At the r²SCAN level, TiHf2O6 (space group C2/m) shows a mean high-frequency relative permittivity of 4.277 and a polarization-averaged long-wavelength refractive index of 2.068.
According to AK13, AlCd2AgS4 (space group I-42m) has a mean high-frequency relative permittivity of 4.553 and a polarization-averaged long-wavelength refractive index of 2.134.
According to r²SCAN, PdBaO3 (space group P63/mmc) has a mean high-frequency relative permittivity of 5.338 and a polarization-averaged long-wavelength refractive index of 2.310.
At the GGA-PBEsol level, SnCaSe2 (space group R-3m) (remark: doubtful) shows a mean high-frequency relative permittivity of 10.02, a direction-averaged lattice contribution to the thermal conductivity at 300 K of 2.395 W/mK, a 300 K lattice thermal conductivity (LTC) transverse to the c axis of 2.288 W/mK, a lattice thermal conductivity parallel to c (300 K) of 2.611 W/mK, an orientation-averaged phonon thermal conductivity at 300 K for isotopically pure material of 2.431 W/mK and a polarization-averaged long-wavelength refractive index of 3.166.
According to AM05, TaAlSr2O6 (space group Fm-3m) (in the unit cell of Ba2AlTaO6) has a mean high-frequency relative permittivity of 4.374, a polarization-averaged long-wavelength refractive index of 2.091 and a refractive index difference ne − no of 0.000.
At the r²SCAN level, Fr2Na3I2Cl3 (space group Cm) shows a mean high-frequency relative permittivity of 2.654 and a polarization-averaged long-wavelength refractive index of 1.629.
According to AK13, HgBaF4 (space group P4/mmm) has a mean high-frequency relative permittivity of 2.610, a strong-absorption edge at α = 10 × 10⁴ cm⁻¹ of 4.463 eV, a spectral reflectance at 589 nm of 5.619 %, a refractive index at a wavelength of 589 nm of 1.621, an extinction coefficient k at 589 nm of 0.000 and a refractive index at a wavelength of 193 nm of 1.219.
At the GGA-PBEsol level, Cd5ZnTe6 (space group R3) (remark: doubtful) shows a mean high-frequency relative permittivity of 8.723 and a polarization-averaged long-wavelength refractive index of 2.954.
At the r2SCAN+D4 level, ordered CaS0.25Se0.75 (space group Cmmm) (biaxially strained by -2.4% in the (001) plane) shows a mean high-frequency relative permittivity of 5.045 and a polarization-averaged long-wavelength refractive index of 2.246.
According to GGA-PBEsol, InGa2Al2As5 (space group I-4m2) (remark: doubtful) has a mean high-frequency relative permittivity of 12.36 and a polarization-averaged long-wavelength refractive index of 3.515.
According to r²SCAN, YLaK2Te4 (space group P2/m) has a mean high-frequency relative permittivity of 5.693 and a polarization-averaged long-wavelength refractive index of 2.386.
According to r2SCAN+D3(BJ), CaFe2O4-type In2SrO4 (biaxially strained by -1% in the (010) plane) has a mean high-frequency relative permittivity of 4.176 and a polarization-averaged long-wavelength refractive index of 2.043.
At the r²SCAN level, RbAsF4 (space group C2) shows a mean high-frequency relative permittivity of 2.122 and a polarization-averaged long-wavelength refractive index of 1.457.
At the r²SCAN level, Ag2Na4Rb2SO3 (space group Pm) shows a mean high-frequency relative permittivity of 3.430 and a polarization-averaged long-wavelength refractive index of 1.852.
According to r²SCAN, SrSi4O9 (space group P-6c2) has a mean high-frequency relative permittivity of 2.682, a polarization-averaged long-wavelength refractive index of 1.638 and a refractive index difference ne − no of -0.014.
According to r²SCAN, HgCdMg2Se4 (space group I-42m) has a mean high-frequency relative permittivity of 5.866 and a polarization-averaged long-wavelength refractive index of 2.422.